Calculated properties

1. tetragonal PbVO3, +1.5% biaxial strain in the (001) plane: r2SCAN lattice constant a 3.848 Å, lattice constant c 4.583 Å, density 7.491 g/cm³, mean distance to the nearest neighbour 1.944 Å, shortest distance from O to its first shell of neighbours 1.656 Å, longest distance from O to its first shell of neighbours 1.998 Å [experiment: unstrained PbVO3 (tetragonal, P4mm): a = 3.8, c = 4.67 Å]
2. YSc2Al2N5 in R3m, at 1.5 GPa: LDA (remark: doubtful: the gap is so narrow that the bands may be inverted) hole mass (harmonic mean over directions) 0.428 m_e
3. CdZnO2 in R3m, +2% biaxial strain in the (0001) plane: PBE+D3(BJ) (remark: doubtful: the gap is so narrow that the bands may be crossed or inverted) theoretical band gap 0.05 eV
4. InB2AlN4 in P-4m2: PBEsol volume 9.0 Å³ per atom